* Zn2MnTe3 (P3m1, no. 156): HSE06 computed least direct gap 2.34 eV, computed band gap with spin-orbit coupling 2.21 eV
* C14H15ClN2 (P21): r²SCAN+rVV10 mean Bader basin volume (C) 9.0 Å³, mean Bader basin volume (H) 6.8 Å³, mean Bader basin volume (N) 17.6 Å³, mean Bader basin volume (Cl) 31.8 Å³